Calculated properties

When an M-phase (P21/c) Hf0.5Zr0.5O2 (100) film with 6 layers of metal ions and vacuum on both sides (2 additional O incorporated as peroxide at each surface, cell area 27 Å², Hf and Zr on alternating atomic planes) is calculated with one-shot HSE06 on r2SCAN+rVV10 orbitals and geometries (remark: not checked against measurements; the k-mesh can miss a band edge), the depth of the bulk conduction band minimum below the mean vacuum level of the two faces is 4.50 eV.
We ran r2SCAN+rVV10 on a free-standing ZrO2 slab (parent phase: polar orthorhombic Pca21, orientation: (010), cation layers: 6) (polar c axis, coverage of 1 NH3 per 27 Å² on each face) (remark: not checked against measurements; sensitive to the arrangement of H; the k-mesh can miss a band edge) and found that its depth of the bulk conduction band minimum below the mean vacuum level of the two faces is 1.29 eV.